formula	system	method	remark	result
zinc-blende InP	$\mathrm{P_{In}}$-$\mathrm{Be_{In}}$ pair, in the q = -1 charge state	r²SCAN	such values missed their lab check, which had only other elements; one k-point can split like atoms by about 0.3 eV	P 2p XPS binding energy shift from the pristine host (initial-state approximation, one atom 1.1 Å away from the defect center) 0.16 eV; P 2p XPS binding energy shift from the pristine host (initial-state approximation, one atom 2.0 Å away from the defect center) 1.15 eV; P 2p ΔBE (initial state, defective minus perfect crystal, 2-atom average at 3.0 Å from the defect center) -0.39 eV; P 2p ΔBE (initial state, defective minus perfect crystal, 2-atom average at 3.1 Å from the defect center) 0.41 eV; In 3d ΔBE (initial state, defective minus perfect crystal, 2-atom average at 3.4 Å from the defect center) -0.01 eV; In 3d ΔBE (initial state, defective minus perfect crystal, 2-atom average at 3.5 Å from the defect center) -0.19 eV
zinc-blende GaP	$\mathrm{Zr_{Ga}}$, in the q = +1 charge state	r²SCAN	such values missed their lab check, which had only other elements; one k-point can split like atoms by about 0.3 eV	P 2p ΔBE (initial state, defective minus perfect crystal, 4-atom average at 2.5 Å from the defect center) 0.08 eV; Ga 2p ΔBE (initial state, defective minus perfect crystal, 12-atom average at 3.9 Å from the defect center) 0.35 eV; P 2p XPS binding energy shift from the pristine host (initial-state approximation, one atom 4.5 Å away from the defect center) 0.29 eV